Co3Pt4Cu5 [#156], lattice fixed to that of Co3Ag4Cu5 | PBEsol | C13: 109.4 GPa | C33: 280.6 GPa | C44: 40.34 GPa | highest spin magnetic moment among all atomic sites: 1.873 μB | ν_VRH: 0.333 | isotropic aggregate VP: 4.559 km/s
GaAl4Sb2As3 [#119] | SG4 | C13: 49.70 GPa | C33: 91.44 GPa | C44: 42.86 GPa | ν_VRH: 0.279 | empirically estimated Vickers hardness: 5.092 GPa | isotropic aggregate VP: 5.064 km/s
MgCd3Zn2S6 [#156] | PBEsol | C13: 47.08 GPa | C33: 114.7 GPa | C44: 16.83 GPa | ν_VRH: 0.359 | isotropic aggregate VP: 4.673 km/s | aggregate shear-wave velocity VS: 2.192 km/s
Ca2BiI [#166] | LDA | C13: 20.82 GPa | C33: 42.57 GPa | C44: 20.16 GPa | ν_VRH: 0.258 | isotropic aggregate VP: 3.221 km/s | aggregate shear-wave velocity VS: 1.840 km/s
SrCuMnGe2 [#119] | r2SCAN | C13: 44.96 GPa | C33: 127.0 GPa | C44: 55.08 GPa | highest spin magnetic moment among all atomic sites: 3.910 μB | local orbital moment on the most magnetic species: 0.012 μB | ν_VRH: 0.221
ScInPbI6 [P312] | PBEsol | C13: 10.67 GPa | C33: 15.89 GPa | C44: 6.74 GPa | ν_VRH: 0.358 | isotropic aggregate VP: 2.074 km/s | aggregate shear-wave velocity VS: 0.976 km/s
CaIn2Pb [P4/mmm] | r2SCAN | C13: 32.18 GPa | C33: 64.41 GPa | C44: 18.62 GPa | ν_VRH: 0.316 | isotropic aggregate VP: 3.018 km/s | aggregate shear-wave velocity VS: 1.567 km/s
ZrMnPd6 [#123], lattice fixed to that of TaMnPd6 | r2SCAN | C13: 170.4 GPa | C33: 258.9 GPa | C44: 110.3 GPa | highest spin magnetic moment among all atomic sites: 4.289 μB | ν_VRH: 0.334 | isotropic aggregate VP: 5.227 km/s
BaPbTe2 [#123] | vdW-DF-C09 | C13: 4.40 GPa | C33: 92.36 GPa | C44: 4.68 GPa | ν_VRH: 0.305 | isotropic aggregate VP: 2.929 km/s | aggregate shear-wave velocity VS: 1.552 km/s
Ba2NiO3F [#129] | HSE06 | C13: 60.89 GPa | C33: 124.1 GPa | C44: 36.22 GPa | highest spin magnetic moment among all atomic sites: 1.170 μB | ν_VRH: 0.299 | isotropic aggregate VP: 4.704 km/s
VMoCo8 [P4/m] | PBEsol | C13: 192.5 GPa | C33: 333.8 GPa | C44: 164.9 GPa | highest spin magnetic moment among all atomic sites: 1.082 μB | ν_VRH: 0.289 | isotropic aggregate VP: 6.382 km/s
MgAu2CoC [#123], lattice fixed to that of MgRh2CoC | r2SCAN | C13: 173.0 GPa | C33: 400.3 GPa | C44: 39.76 GPa | highest spin magnetic moment among all atomic sites: 1.275 μB | ν_VRH: 0.396 | isotropic aggregate VP: 5.346 km/s
CoCuIn [I4mm] | WC | C13: 140.7 GPa | C33: 176.6 GPa | C44: 88.25 GPa | ν_VRH: 0.360 | isotropic aggregate VP: 4.801 km/s | aggregate shear-wave velocity VS: 2.243 km/s
HfGeO4 [#119] | r2SCAN | C13: 146.9 GPa | C33: 276.1 GPa | C44: 49.92 GPa | ν_VRH: 0.351 | isotropic aggregate VP: 6.282 km/s | aggregate shear-wave velocity VS: 3.010 km/s
NiPd2Fe [#123] | r2SCAN | C13: 162.6 GPa | C33: 256.6 GPa | C44: 108.4 GPa | highest spin magnetic moment among all atomic sites: 3.487 μB | local orbital moment on the most magnetic species: 0.054 μB | ν_VRH: 0.318
Ba2IrO4 [#139] | HSE06 | C13: 63.65 GPa | C33: 195.4 GPa | C44: 46.01 GPa
Fe7Mn3PdNi3 [#99] | PBEsol (remark: doubtful) | C13: 144.2 GPa | C33: 326.2 GPa | C44: 155.7 GPa | highest spin magnetic moment among all atomic sites: 2.656 μB | ν_VRH: 0.257 | isotropic aggregate VP: 6.344 km/s
CsRbOsCl4Br2 [I-4m2] | PBEsol | C13: 9.01 GPa | C33: 17.38 GPa | C44: 7.89 GPa | highest spin magnetic moment among all atomic sites: 1.220 μB | ν_VRH: 0.275 | isotropic aggregate VP: 2.181 km/s
CaLaCd [#107] | vdW-DF-cx | C13: 32.19 GPa | C33: 48.00 GPa | C44: 29.71 GPa | ν_VRH: 0.269 | isotropic aggregate VP: 3.433 km/s | aggregate shear-wave velocity VS: 1.929 km/s
NiCrSb2 [#194] | HSE06 (remark: not the ground state) | C13: 56.97 GPa | C33: 107.1 GPa | C44: 23.17 GPa | highest spin magnetic moment among all atomic sites: 4.156 μB | ν_VRH: 0.360 | isotropic aggregate VP: 3.814 km/s
Fe3SnS2 [P63/mmc] | LDA | C13: 14.10 GPa | C33: 39.41 GPa | C44: 11.27 GPa | highest spin magnetic moment among all atomic sites: 2.530 μB | magnetocrystalline anisotropy energy E_MCA (positive favors an easy axis): 0.041 meV per atom | magneto-crystalline anisotropy energy (MAE) per volume (positive values favour an easy axis): 0.403 MJ/m³
TaS2 [#160], P = 6 GPa | rVV10 | C13: 35.28 GPa | C33: 129.5 GPa | C44: 25.27 GPa | ν_VRH: 0.286
V2PdAu [#123] | HSEsol | C13: 153.6 GPa | C33: 365.3 GPa | C44: 135.0 GPa | ν_VRH: 0.296 | isotropic aggregate VP: 5.574 km/s | aggregate shear-wave velocity VS: 3.001 km/s
Y2PtZn [#123] | r2SCAN | C13: 58.25 GPa | C33: 116.9 GPa | C44: 39.73 GPa | ν_VRH: 0.299 | isotropic aggregate VP: 4.057 km/s | aggregate shear-wave velocity VS: 2.170 km/s